When In2GeSe4(110) in C2/m (a half-occupied layer of Ge termination above Se) is calculated with r²SCAN+rVV10, the outward relaxation of surface Ge atoms relative to the slab center is -0.22 Å.

We ran r²SCAN on CuCaO2(001) in Cmmm (a half-occupied layer of Ca termination above CuO2) (remark: The ionisation energy lies outside the usual range, so it may be wrong) and found that its isotropic surface stress f (tensile positive) is -1.8 N/m.

We ran r²SCAN+rVV10 on SnAu2F8(1-11) in P-1 (F termination above F and AuF, from the bulk band edges) and found that its conduction band minimum below the vacuum level is 6.9 eV.

When a P atom occupying a Si lattice site next to an O atom occupying a N lattice site (P_Si–O_N) in β-Si3N4 is calculated with HSE (remark: some electrons of O_N–P_Si(-4) may be the host's own; O_N–P_Si(-4) may not be converged), the (2−/4−) transition level above the valence band is 5.41 eV and the (2−/4−) transition level below the conduction band is 0.36 eV.

We ran HSE on the (11-22) surface of SrRuTaO6 in P312 (ending in O over SrRuTaO4, from the bulk band edges) and found that its conduction band minimum below the vacuum level is 4.6 eV.

We ran r²SCAN on a N atom occupying an O lattice site next to a C atom occupying an O lattice site (N_O–C_O) in monoclinic HfO2 (remark: the host may rearrange around C_O–N_O(+5); the host may rearrange around C_O(+6); C_O(+6) may not be converged; a level of C_O–N_O may be missing) and found that its E_b (C_O^{6+} + N_O^{-} -> (C_O–N_O)^{5+}, > 0 is attractive) is 3.19 eV.

When the (11-20) surface of Mg3IrO6 in R-3 (ending in O over 2 Mg, from the bulk band edges) is calculated with r²SCAN, the conduction band minimum below the vacuum level is 5.1 eV.

We ran HSE on a F atom occupying an O lattice site next to an Al atom occupying a Zn lattice site (F_O–Al_Zn) in ZnGaInO4 in P2/m (ordered alloy structure) and found that its E_b (Al_Zn^{+} + F_O^{+} -> (Al_Zn–F_O)^{2+}, > 0 is attractive) is -0.42 eV.

We ran r²SCAN with HSE06 band edges on a Si atom occupying a B lattice site (Si_B) in Cd2B2O5 in P-1 (Wyckoff 2i, x = 0.33, y = 0.33, z = 0.66, growth conditions giving the defect its lowest formation energy) and found that its formation energy (E_F = E_g/2) is 0.54 eV.

We ran r²SCAN with HSE06 band edges on an O-site vacancy (V_O) in TiCaTeO6 in P312 (at the allowed chemical potentials that minimize its formation energy) (remark: further charges may be stable) and found that its energy of formation for net charge +2 with the electron chemical potential at the VBM is -2.62 eV, its energy of formation for net charge +1 with the electron chemical potential at the VBM is -0.32 eV and its energy of formation for net charge 0 with the electron chemical potential at the VBM is 1.77 eV.

When the (010) surface plane of wilhelmkleinite (ZnFe2As2O10H2) (OH (out of FeAsO3H) termination above O, FeAsO2 (out of FeAsO3H), O, Zn, O and FeAsO3H) is calculated with r²SCAN+U, the surface energy σ is 1.1 J/m².

When scheelite-type VGdO4(101) (Gd termination above O) is calculated with r²SCAN, the isotropic surface stress f (tensile positive) is -0.1 N/m.

We ran r²SCAN on a random substitutional alloy of IrAl0.5Y0.5 in Pm-3m and found that its average nearest-neighbor distance d(Ir–Al) is 2.72 Å and its average nearest-neighbor distance d(Ir–Y) is 2.88 Å.

When Al4CoMn3(001) in P4/mmm (Mn termination above Al, Mn and Al) is calculated with r²SCAN, the workfunction is 3.7 eV.

We ran r²SCAN+rVV10 on Ni3Ba2 in P-3m1 and found that its exfoliation energy per unit area is 42.2 meV/Å², its E_exf per atom is 125 meV/atom, its monolayer density of states at the Fermi level is 0.92 per eV per atom, its monolayer work function is 2.77 eV and its net magnetisation M of the isolated layer is 1.3 μB per formula unit.

When a dilute Sc dopant in hexagonal Laves phase Fe2Ti is calculated with r²SCAN (remark: it replaces Ti; with a chemical potential of -0.63 eV for the replaced atom), the ΔH_sol (elemental solute reference) is -0.57 eV.